Computed values

PBEsol predicts that the step along [1-11] on the (110) surface of molybdenum (space group Im-3m) (single-layer height, without reconstruction) (remark: not checked against measurements; not resolved from the numerical error) has an inverse-square step repulsion constant A (A/w² contribution to the step energy per length at separation w) of -49 meV Å.
PBEsol gives the step along [3-31] on the (110) surface of MoSi2 (C11b structure, unreconstructed, one layer high) (remark: not checked against measurements; fitted to a few narrow terraces) an inverse-square step repulsion constant A (A/w² contribution to the step energy per length at separation w) of 359 meV Å.